| crystal | symmetry | theory | formation energy [eV per atom] |
|---|---|---|---|
| Co1 Ni1 Sn8 | C222 | MACE-MPA-0 (machine-learned potential) | -0.08 |